Computed values

Formula; Space group; Functional; Volumetric mass density [g/cc]; Average nearest-neighbour interatomic distance [angstrom]; Unit-cell parameter a [angstrom]; b-axis length [angstrom]; Cell length c [angstrom]; Angle β between the conventional lattice vectors a and c [deg]
As2OSe2; C2/m; r2SCAN+D3(BJ); 4.945; 2.169; 14.07; 3.541; 8.993; 104.0